PBE+D3(BJ) predicts that monoclinic PtSSe (C2/m) (-2.4% biaxial strain in the (001) plane, other dimensions held) has an average distance from each atom to its closest neighbor of 2.420 Å, a shortest Se–X distance (X in the first shell) of 2.482 Å and a longest Se–neighbour distance in the first coordination sphere of 2.509 Å.

PET-OMat-S (machine-learned potential) gives monoclinic MnSeTe (P2_1/c) (+2.4% uniaxial strain along [001]) a V/N of 19.4 Å3/atom.

PBEsol gives Na4AgAlSn2 (C2/m) a V/N of 26.0 Å3/atom.

PBE predicts that trigonal Nb2VN3 (P-3m1) (at 1.5 GPa) has a density of states N(E) averaged over approximately EF ± 0.2 eV of 0.598 states/eV per atom.

GFN1-xTB (tight binding) gives Ga4AlPAs4 (R3m) a C44 of 27.32 GPa, a Poisson's ratio (Hill) of 0.277, a Vickers hardness (empirical model) of 4.674 GPa, a longitudinal wave speed cL in a polycrystal of 4.695 km s⁻¹, a speed of sound (shear waves, polycrystal) of 2.607 km s⁻¹ and a Debye temperature from elastic constants of 303.1 K.

r2SCAN gives trigonal WMoN2 (P3m1) (+1.5% uniaxial strain along [0001]) a density of states N(E) averaged over approximately EF ± 0.2 eV of 0.640 states/eV per atom, a strain energy of 3.754 meV per atom and a uniaxial stress (tension positive) of 7.029 GPa.

LDA predicts that tetragonal MnSe (manganese selenide) (I-4m2) (-2% biaxial strain in the (110) plane) has a net spin moment of 0.00 μ_B/atom.

r2SCAN gives orthorhombic BaSi6N8 (Imm2) (-1% biaxial strain in the (100) plane) a V/N of 11.8 Å3/atom.

PBE predicts that a two-dimensional structure of BiTaO2Se2 has an average distance from each atom to its closest neighbor of 2.367 Å, a z_max − z_min of the atomic positions of 3.600 Å, a lattice parameter a of 3.119 Å, a length of lattice vector b of 6.722 Å and a ⟨d⟩ from the O site to its 2 NNs of 2.044 Å.

PBEsol gives monoclinic Co3Sn3Si (Cm) (+2% biaxial strain in the (001) plane, other dimensions held) a theoretical Eg of 0.00 eV.

PBEsol predicts that monoclinic CoPdGe2 (P2_1) (-3% biaxial strain in the (001) plane, other dimensions held) has a density of states N(E) averaged over approximately EF ± 0.2 eV of 0.506 states/eV per atom, a strain energy of 27.51 meV per atom and an average in-plane stress (tensile positive) of -11.67 GPa.

rev-vdW-DF2 gives monoclinic Ge8SSe7 (Pm) (+3% biaxial strain in the (001) plane, other dimensions held) a theoretical Eg of 0.91 eV.